DFT results

| Formula | Symmetry | Theory | Direction-averaged CLTE at 300 K (full QHA with r2SCAN) [10⁻⁶/K] | r²SCAN fraction of the positive part of CTE(300 K) compensated by modes with γ_i < 0 [%] | Young's modulus times the square of the r2SCAN mean linear thermal expansion coefficient at 300 K [J/(m³ K²)] |
|---|---|---|---|---|---|
| Ni₃Zn | Pm-3m | r2SCAN | 13.2 | 0.00 | 31.0 |